First-principles data

Within r²SCAN, Al3NPAs (space group P3m1) is found to have a cell parameter a of 3.661 angstrom and a lattice parameter c of 9.077 angstrom.